First-principles data

| formula | space group | system | theory | result |
|---|---|---|---|---|
| Ga2AsSe | P4/mmm | - | r2SCAN+rVV10 | volume 19.2 Å³/atom |
| calcium platinum silicide (Ca2Pt8Si) | P-6m2, No. 187 | (0001) surface plane | the study of adsorption in HSE06+D4 (starting from r2SCAN's structures) | adsorption energy of H by HSE06+D4 -0.732 eV |
| dysprosium nickel arsenide (DyNi4As2) | P42/mnm, No. 136 | - | r2SCAN meta-GGA | density 9.40 g/cm³; energy above competing phases 5 meV/atom; states at Fermi level 0.72 per eV per atom |
| AgBS2 | I-42d, No. 122 | spin polarization neglected | r2SCAN meta-GGA | density 4.70 g/cm³; cohesive energy 4.07 eV/atom |
| chalcopyrite BeSiAs2 | - | - | evGW0 | calculated band gap 1.97 eV |
| Li-Ag-In compound Li4Ag4In | P-3m1, No. 164 | (11-21) surface plane | r2SCAN meta-GGA | surface energy 0.78 J/m2 |
| η-Nb3Fe3N | - | - | r2SCAN meta-GGA | net moment 1.00 μB/atom |
| Ti6ZnSb | P-6m2 | (0001) surface | DFT (PBEsol) | surface energy 1.79 J/m2 |
| Sr16ScRh7Ta8O48 | I4/m | - | r2SCANh | net moment 0.00 μB/atom |
| Ba8ZrTi7O24 | I4mm | (101) surface | r2SCAN+rVV10 | surface energy 1.53 J/m2 |
| Pt4Cu3Sb | I4/mmm | - | r2SCAN meta-GGA | volume 14.5 Å³/atom |
| RbCrF6 | R-3 | - | r2SCAN+U | volume 14.9 Å³/atom |
| barium aluminum telluride (BaAl2Te4) | P4/nbm, No. 125 | - | HSE06+D3 | calculated least direct gap 2.12 eV; calculated band gap with spin-orbit coupling 1.89 eV; density 5.07 g/cm³; energy above competing phases -69 meV/atom |
| GdCdIn2 | Cmcm | (010) surface | r2SCAN meta-GGA | surface energy 0.79 J/m2 |
| La7Y24VO48 | R-3 | - | HSE06 hybrid DFT | volume 15.4 Å³/atom |
| InAl8 | I4/mmm | - | r2SCAN meta-GGA | energy of formation 0.09 eV/atom |